Simulation summary

Q: What does r²SCAN+U give for Fr9Mn2O2F9 (Cmcm, no. 63) (remark: the magnetic order is undecided)?
A: The largest atomic moment is 4.25 μB, the magnetisation is 0.00 T and the lead of parallel spins over the best other order is -48 meV per magnetic atom.